| compound | space group | system | method | result |
|---|---|---|---|---|
| Heusler Co2MnGa | Fm-3m | Ni substituting for Ga, 12.5% Ni | PBEsol+DMFT | maximum dynamically screened moment of a d shell in the paramagnetic state 3.200 Bohr magnetons; largest instantaneous d-shell magnetic moment 3.433 Bohr magnetons |
| HfTaFe₄ | F4̄3m | - | PBEsol+DMFT | maximum dynamically screened moment of a d shell in the paramagnetic state 0.863 Bohr magnetons; largest instantaneous d-shell magnetic moment 2.000 Bohr magnetons |
| Na₂ScCrSe₄ | P2/m | sulfur incorporated on the selenium sublattice (next to 1 Cr, 3 Na and 2 Sc), 1 in 16 | PBEsol+DMFT | maximum dynamically screened moment of a d shell in the paramagnetic state 3.296 Bohr magnetons; largest instantaneous d-shell magnetic moment 3.487 Bohr magnetons |
| Fe₅CoSi₂ | P4̄m2 | platinum incorporated on the cobalt sublattice, 1 in 4 | PBEsol+DMFT | maximum dynamically screened moment of a d shell in the paramagnetic state 2.409 Bohr magnetons; largest instantaneous d-shell magnetic moment 2.656 Bohr magnetons |
| Mg₃Rh₂Cu | P4/mmm | (101) facet, 11.9 Å film | PBEsol+DMFT | maximum dynamically screened moment of a d shell in the paramagnetic state 0.129 Bohr magnetons; largest instantaneous d-shell magnetic moment 1.042 Bohr magnetons; quasiparticle mass enhancement 1.142 |
| Ti₂HgCl₄ | P1̄ | selenium incorporated on the chlorine sublattice (site 2 of 2), 1 in 16 | PBEsol+DMFT | maximum dynamically screened moment of a d shell in the paramagnetic state 0.415 Bohr magnetons; largest instantaneous d-shell magnetic moment 1.618 Bohr magnetons |
| VZrCN | R3̄m | titanium incorporated on the vanadium sublattice, 1 in 8 | PBEsol+DMFT | maximum dynamically screened moment of a d shell in the paramagnetic state 0.254 Bohr magnetons; largest instantaneous d-shell magnetic moment 1.770 Bohr magnetons |
| 3R-GaSe | - | ruthenium incorporated on the selenium sublattice (site 2 of 2), 1 in 14 | PBEsol+DMFT | maximum dynamically screened moment of a d shell in the paramagnetic state 1.995 Bohr magnetons; largest instantaneous d-shell magnetic moment 2.252 Bohr magnetons |
| Fe6Co5Pd | P-3m1 | - | PBEsol+DMFT | maximum dynamically screened moment of a d shell in the paramagnetic state 2.498 Bohr magnetons; largest instantaneous d-shell magnetic moment 2.725 Bohr magnetons |
| CrMo₃Fe₁₆Rh₄ | P4̄3m | - | PBEsol+DMFT | maximum dynamically screened moment of a d shell in the paramagnetic state 2.976 Bohr magnetons; largest instantaneous d-shell magnetic moment 3.461 Bohr magnetons |
| V₂NbMoTe₈ | Pmm2 | - | PBEsol+DMFT | maximum dynamically screened moment of a d shell in the paramagnetic state 0.842 Bohr magnetons; largest instantaneous d-shell magnetic moment 2.033 Bohr magnetons |
| Mn₂ZrGe₂ | - | (100)-oriented slab, about 8 Å thick (on the ordered crystal's own axes), with Ni for the outermost Mn | PBEsol+DMFT | maximum dynamically screened moment of a d shell in the paramagnetic state 2.083 Bohr magnetons; largest instantaneous d-shell magnetic moment 2.713 Bohr magnetons |